Calculated properties

At the DFT (PBEsol) level, PbCd2ZnSe4 (lead cadmium zinc selenide) [Pm] shows a theoretical VBM–CBM gap of 0.7 eV.

According to r2SCAN meta-GGA, orthorhombic BeSiN2 [Pna21] (at 5 GPa) has a longest Be bond length in the first coordination shell of 1.765 angstrom and a relative volume change of -2.019 %.

According to HSE06 hybrid DFT, NiAs-type SnCu [P63/mmc] (+1.5% shear strain between [0001] and [11-20]) has a lowest Γ-point phonon frequency excluding acoustic modes (imaginary reported as negative) of 98.08 cm⁻¹.

At the HSE06+D3 level, C3IN [P21/m] (in the C3BrN lattice) shows a lowest Γ-point phonon frequency excluding acoustic modes (imaginary reported as negative) of 32.32 cm⁻¹.